Computed values

evGW0@PBEsol gives In₂IClBr₄ in P1 a calculated Eg of 4.09 eV.

DFT-PBEsol gives MgGeAs₂ in Pna2₁ a highest Γ-point phonon frequency of the simulation cell of 289.2 cm⁻¹ and a harmonic mean of the directional hole effective masses of 0.177 m0.